NaOSi (space group No. 164) by rev-vdW-DF2 => E_form -1.46 eV/atom
PtZnAl (space group F-43m) by r2SCAN, for the best-conducting or the mean polarisation => lowest plasmon excitation energy (polarization-averaged or polarized along the best-conducting direction) 7.32 eV